We ran transition-state theory on ωB97M-V//r2SCAN+rVV10 on the reaction WF6 → WF5* + F* at a full inhibitor layer of acetic acid (bound by AcOH + OH* → C2H3O2* + H2O; 3.4 per nm²), less one molecule per cell, on amorphous SiO2 film surface with an areal OH density of 4.1/nm² (lateral cell area 1.45 nm², under 10 Pa of gas) (remark: not checked against measurements; one patch of a glass that a learned potential made; the product can fall back, so it assumes a further step that takes 1 s; the slab has a lower form; with estimated vibrations) and found that its log10 of the net rate per site in s⁻¹, ignoring competing reactions (250 °C) is -12.5, its log10 of the net rate per site in s⁻¹, ignoring competing reactions (400 °C) is -12.9 and its log10 of the net rate per site in s⁻¹, ignoring competing reactions (550 °C) is -13.1.